DFT results

compound & space group & case & theory & remark & result \\
\hline
wurtzite AlN & P63mc & Ge on Al's site next to Ti on Al's site, charge +1, spin 1/2, about Cs symmetry, nucleus: Al with 4 N at 1.85 to 1.94 Å, 3.19 Å from the atom with the most spin, mean of 2 alike & PBEsol on HSE06 geometries & - & quadrupole coupling eQVzz/h of ²⁷Al 5.49 MHz; net spin on the atom (in its Voronoi cell) 0.008 electrons \\
sapphire (alumina) & - & F substitutional on O complexed with a La substitutional on Al (F_O–La_Al), charge 0, spin 1/2, about C1 symmetry, nucleus: Al with 5 O at 1.78 to 2.07 Å, 2.79 Å from the atom with the most spin & HSE06 & this charge is never the stable one; the sign means little, as η is near 1 & quadrupole coupling eQVzz/h of ²⁷Al -4.74 MHz; field-gradient asymmetry η 0.99 \\